DFT results

The (001) surface plane of AgAuCuSn intermetallic in P2₁/m (10.4 Å film) was studied in r²SCAN, where its mean distance to the nearest neighbour equals 2.716 Å, its distance between the film's outermost nuclei equals 9.791 Å and its shortest distance between two atoms equals 2.675 Å.
W₄S₃Te₅ in Cm was studied in rev-vdW-DF2, where its energy of formation equals -0.36 eV per atom.